| crystal | space group | system | functional | remark | conduction-band effective mass [m_0] |
|---|---|---|---|---|---|
| rhombohedral Mg2S2Te3Zn3 | R3m | -2% uniaxial strain along [1-100] | PBEsol | - | 0.17 |
| tetragonal Br5ClCs2Zr | I4mm | - | r2SCAN | doubtful | 1.75 |
| monoclinic Ag2CdS3SiTe | Cm | - | WC | - | 0.13 |
| monoclinic Pb2S6Sn3Zn | C2/m | - | PBEsol | doubtful: the gap is so narrow that the bands may be inverted | 0.14 |